First-principles data

formula	functional	remark	thermochemical onset at 0 K [eV]
electron-impact ionization of SnH<sub>2</sub>(PH<sub>3</sub>)(g) with fragmentation (ion: SnH<sub>2</sub>⁺ as weakly associated fragments, neutral: PH<sub>3</sub>, outgoing electrons: 2)	CCSD(T)//ωB97X-D3(BJ)	not checked against measurements	8.32